When a nanosheet of lead(II) selenide (in-plane strain: +1.2%, biaxial) is calculated with GFN1-xTB (tight binding), the lowest optical phonon at the zone centre (negative if imaginary) is 20.63 cm⁻¹.